r2SCAN with spin–orbit coupling run on epsilon-bismuth oxide in Pccn, holes finished: Seebeck coefficient at 900 K (doping 1e+18 per cm³) = 756 μV/K, Seebeck coefficient at 900 K (doping 1e+19 per cm³) = 558 μV/K, Seebeck coefficient at 900 K (doping 1e+20 per cm³) = 362 μV/K, Seebeck coefficient at 900 K (doping 1e+21 per cm³) = 181 μV/K
HSE06 with spin–orbit coupling run on ordered In0.75Ga0.25P in P-43m, electrons finished: Seebeck coefficient at 900 K (doping 1e+18 per cm³) = -379 μV/K, Seebeck coefficient at 900 K (doping 1e+19 per cm³) = -206 μV/K, Seebeck coefficient at 900 K (doping 1e+20 per cm³) = -110 μV/K
HSE06 with spin–orbit coupling run on BiMg2AlO6 in R3, holes finished: Seebeck coefficient at 900 K (doping 1e+18 per cm³) = 881 μV/K, Seebeck coefficient at 900 K (doping 1e+19 per cm³) = 683 μV/K, Seebeck coefficient at 900 K (doping 1e+20 per cm³) = 484 μV/K, Seebeck coefficient at 900 K (doping 1e+21 per cm³) = 287 μV/K
HSE06 with spin–orbit coupling run on strontium tetrafluoroborate in P-3m1, holes (remark: The holes are so heavy that they may hop rather than move in bands, which the calculation assumes) finished: Seebeck coefficient at 900 K (doping 1e+18 per cm³) = 912 μV/K, Seebeck coefficient at 900 K (doping 1e+19 per cm³) = 714 μV/K, Seebeck coefficient at 900 K (doping 1e+20 per cm³) = 516 μV/K, Seebeck coefficient at 900 K (doping 1e+21 per cm³) = 317 μV/K
r2SCAN with spin–orbit coupling run on PbZnF6 in R-3, electrons finished: Seebeck coefficient at 900 K (doping 1e+18 per cm³) = -584 μV/K, Seebeck coefficient at 900 K (doping 1e+19 per cm³) = -387 μV/K, Seebeck coefficient at 900 K (doping 1e+20 per cm³) = -199 μV/K, Seebeck coefficient at 900 K (doping 1e+21 per cm³) = -63 μV/K
HSE06 with spin–orbit coupling run on Bi3ScSe6 in P2_1/m, electrons finished: Seebeck coefficient at 900 K (doping 1e+18 per cm³) = -184 μV/K, Seebeck coefficient at 900 K (doping 1e+19 per cm³) = -334 μV/K, Seebeck coefficient at 900 K (doping 1e+20 per cm³) = -199 μV/K, Seebeck coefficient at 900 K (doping 1e+21 per cm³) = -24 μV/K
r2SCAN with spin–orbit coupling run on La3TaO7 in Cmmm, electrons finished: Seebeck coefficient at 900 K (doping 1e+18 per cm³) = -721 μV/K, Seebeck coefficient at 900 K (doping 1e+19 per cm³) = -522 μV/K, Seebeck coefficient at 900 K (doping 1e+20 per cm³) = -325 μV/K, Seebeck coefficient at 900 K (doping 1e+21 per cm³) = -135 μV/K
HSE06 with spin–orbit coupling run on Na4P4O12·4H2O in P-1, electrons finished: Seebeck coefficient at 900 K (doping 1e+18 per cm³) = -557 μV/K, Seebeck coefficient at 900 K (doping 1e+19 per cm³) = -360 μV/K, Seebeck coefficient at 900 K (doping 1e+20 per cm³) = -174 μV/K
r2SCAN with spin–orbit coupling run on lanthanum yttrium oxide in Ibca, electrons finished: Seebeck coefficient at 900 K (doping 1e+18 per cm³) = -612 μV/K, Seebeck coefficient at 900 K (doping 1e+19 per cm³) = -415 μV/K, Seebeck coefficient at 900 K (doping 1e+20 per cm³) = -228 μV/K, Seebeck coefficient at 900 K (doping 1e+21 per cm³) = -91 μV/K
HSE06 with spin–orbit coupling run on Sr4Mg3F14 in P-62m, holes (remark: The holes are so heavy that they may hop rather than move in bands, which the calculation assumes) finished: Seebeck coefficient at 900 K (doping 1e+18 per cm³) = 895 μV/K, Seebeck coefficient at 900 K (doping 1e+19 per cm³) = 697 μV/K, Seebeck coefficient at 900 K (doping 1e+20 per cm³) = 499 μV/K, Seebeck coefficient at 900 K (doping 1e+21 per cm³) = 302 μV/K
HSE06 with spin–orbit coupling run on Rb2PaF7 in C2/c, electrons (remark: The electrons are so heavy that they may hop rather than move in bands, which the calculation assumes) finished: Seebeck coefficient at 900 K (doping 1e+18 per cm³) = -890 μV/K, Seebeck coefficient at 900 K (doping 1e+19 per cm³) = -692 μV/K, Seebeck coefficient at 900 K (doping 1e+20 per cm³) = -493 μV/K, Seebeck coefficient at 900 K (doping 1e+21 per cm³) = -294 μV/K
HSE06 with spin–orbit coupling run on Li2PtH2 in Immm, holes finished: Seebeck coefficient at 900 K (doping 1e+18 per cm³) = 15 μV/K, Seebeck coefficient at 900 K (doping 1e+19 per cm³) = 15 μV/K, Seebeck coefficient at 900 K (doping 1e+20 per cm³) = 14 μV/K, Seebeck coefficient at 900 K (doping 1e+21 per cm³) = 9 μV/K